r2SCAN run on HfMoAs4 in Cm, (010) surface, 10.1 Å film (remark: doubtful: it includes the strain energy of another functional's geometry) finished: surface formation energy = 1.5 J m⁻²
PBE run on ordered NiGe₀.₅Si₀.₅ in P2₁/m, #11, (010) surface plane, 3.4 Å thin film finished: electron work function = 4.5 eV
HSE06@PBE run on zincblende AlP, (110) surface plane, 17.5 Å thin film finished: ionization potential (IP) = 6.2 eV
PBEsol run on TaS₂, point defect Fe_Ta in a sheet, 1 in every 12 substituted (remark: doubtful) finished: substitution energy E_sub = 1.9 eV
PBEsol run on 4H-BaRuO₃, point defect V_O (q = 0) (site 2 of 2), 40-atom simulation cell finished: average outward movement of the atoms coordinating the defect site = -0.072 Å, largest displacement of a host atom = 0.198 Å
LDA run on Ge2Sb2Te5 in Cm, neutral Sb-on-Ge antisite (site 2 of 2), 36-atom cell, from the pure elements (remark: doubtful: it includes the strain energy of another functional's geometry) finished: defect formation energy = 0.0 eV
r2SCAN run on wurtzite GaP, (101̄0) surface plane, 16.6 Å thin film finished: EA = 3.8 eV; vs experimental value: GaP (F-43m): electron affinity 3.7 eV
PBE+D3 run on Bi₂SbTe₃ in P3m1, #156, point defect V_Bi (q = 0) (site 3 of 4), 36-atom simulation cell (remark: doubtful: the moment doesn't fit the electron count, so bands are partly filled on this k-mesh) finished: net magnetic moment of the simulation cell (spin only) = 0.628 Bohr magnetons, max. atomic spin moment ms = 0.076 Bohr magnetons
PBE run on LaSbTe in P4/nmm, #129, (100) surface plane, 6.5 Å thin film (remark: doubtful) finished: electronic DOS in a window of about ±0.2 eV centered on the Fermi energy = 0.770 states/eV per atom
PBE run on CdBeSeTe in P3m1, #156, point defect Bi_Se, 1 in every 9 substituted finished: substitution energy E_sub = 2.9 eV
PBE run on hexagonal WSi₂, (0001) surface plane, 11.1 Å thin film finished: average nearest-neighbor distance ⟨dNN⟩ = 2.506 Å, extent of the slab's atomic coordinates along the surface normal = 8.995 Å, smallest interatomic separation = 2.441 Å
HSE06 run on ScSb₃Se₂Te₄, point defect Te_Se (q = 0) (3-fold site) in a sheet, 20-atom simulation cell (remark: doubtful) finished: EA = 3.9 eV
LDA run on beta-FeB in Pnma, (001) surface, 8.0 Å film (remark: doubtful: it includes the strain energy of another functional's geometry) finished: surface formation energy = 3.8 J m⁻²
r2SCAN run on CoNiSi₂ in Pmn2₁, #31 finished: electronic DOS in a window of about ±0.2 eV centered on the Fermi energy = 0.294 states/eV per atom
r2SCAN run on ordered Ga₀.₅Al₀.₅As in P3m1, #156, (112̄0) surface plane, 16.0 Å thin film finished: EA = 3.9 eV
PBE+D3 run on La₂AlGaO₆ in C2/m, #12 finished: enthalpy of formation = -3.1 eV per atom
r2SCAN run on delafossite LaCuO₂, (112̄0) surface plane, 3.9 Å thin film finished: surface formation energy = 0.7 J m⁻²
PBE run on RbNaH₂O₂ in Pm, #6, point defect V_O (q = 0) (5-fold site), +1% biaxial strain in the (001) plane of the ordered structure, 36-atom supercell finished: average outward movement of the atoms coordinating the defect site = -1.782 Å, largest displacement of a host atom = 1.871 Å
PBE run on PdCoOSe in R3m, (11-20) surface, 9.5 Å film finished: average nearest-neighbor distance ⟨dNN⟩ = 2.018 Å, extent of the slab's atomic coordinates along the surface normal = 9.167 Å, smallest interatomic separation = 1.760 Å
r2SCAN run on LiNbO2 in P63/mmc, P substituting for O, 1 in 16 finished: lattice parameter a = 2.955 Å, unit cell dimension c = 10.65 Å, mean distance between the dopant and its 6 nearest neighbours = 2.324 Å, relative change in volume per atom = 5.683 %
PET-OMat-S (machine-learned potential) run on FeNiB2 in Pmc21, (010) surface, 7.9 Å film finished: surface formation energy = 2.3 J m⁻²
HSE03 run on GeTiO3, sheet finished: ionization potential (IP) = 6.2 eV
HSE06 run on InAlAsSb in P3m1, neutral Sb-on-In antisite, 36-atom cell (remark: doubtful: the step to a band edge, which was taken from another method's bands, may not hold here) finished: computed maximum gap around the Fermi energy = 1.036 eV, computed ε(lowest unoccupied) − ε(highest occupied) = 1.036 eV
AM05 run on Sr2Hf2Pb2As in Cc finished: electronic DOS in a window of about ±0.4 eV centered on the Fermi energy = 0.636 states/eV per atom